r²SCAN+U+rVV10 run on CsCrI₃ in Pbcn, No. 60 finished: convex hull distance ΔE_hull = 0.0 meV/atom, density = 4.80 g/cm³, ΔHf (incl. SOC) = -1.064 eV atom⁻¹
r²SCAN+U run on Rb₄AgPu₃O₁₂ in I4/m, No. 87 finished: rubidium electric field gradient (Vzz) = 2.67 ×10²¹ V/m², quadrupole asymmetry parameter for rubidium = 0.39, unsigned quadrupole coupling constant (QCC) of Rb = 8.63 MHz, highest pure quadrupole resonance frequency of rubidium = 4.42 MHz, silver electric field gradient (Vzz) = -1.51 ×10²¹ V/m², quadrupole asymmetry parameter for silver = 0.00
r²SCAN+rVV10 run on AcOI in P4/nmm finished: convex hull distance ΔE_hull = 0.0 meV/atom, crystal binding energy relative to isolated atoms = 5.82 eV atom⁻¹, density = 7.36 g/cm³, ΔHf (incl. SOC) = -3.094 eV atom⁻¹
DFT-r2SCAN run on K₂Tl₃OsO₆ in C2/m, No. 12 finished: electronic density of states N(EF) with SO coupling = 0.21 per eV per atom